r2SCAN gives Sr2La2PtZnPb2 [P-4m2] a formation enthalpy of -0.6 eV atom⁻¹.
r2SCAN predicts that Ba₂ZrTiO₆ [Fm3̄m] has a formation enthalpy of -3.5 eV atom⁻¹.
r2SCAN predicts that the (010) surface of VO2(B) [C2/m] has a work function Φ of 5.0 eV. Measurements on VO2 (P21/c) find a work function of 4.81 eV.
r2SCAN predicts that HfTi₃B₄C₂ [R3m] has a density of 6.71 g/cm^3, a decomposition energy (negative if stable) of 51 meV/atom, an E_coh of 7.07 eV atom⁻¹ and a total density of states (TDOS) at EF of 0.10 per eV per atom.
r2SCAN predicts that Ga₄SnO₈ [C2/m] has a shear elastic modulus of 73 GPa and a modulus of elasticity of 190 GPa.
HSE06 gives Hf₃Zr₄GeO₁₆ [P4̄] a calculated band gap Eg of 6.0 eV.
Boltzmann equation in r2SCAN gives CsRb₂Ag₂GaSeS₃ [P2₁/c] (temperature: 300) a mean phonon Γ/ω at 300 K (r2SCAN BTE) of 8.95 %.
r2SCAN gives AlSiCN [Pmn2₁] a bulk modulus B of 218 GPa.